First-principles data

1. Cl at the asymmetric 61.9° grain boundary (1 -5 5)/(-7 -1 1) (Σ17) in fluorite CoSi2, lowest arrangement found, 3.96 solute atoms per nm²: PBEsol (remark: not checked against measurements; the solute changed the boundary's structure; counted from an added atom in the bulk, though it's lower there on a host's site; a lower structure may exist) segregation energy from an interstitial site in bulk CoSi2 (negative if bound) (mean per solute atom) -2.12 eV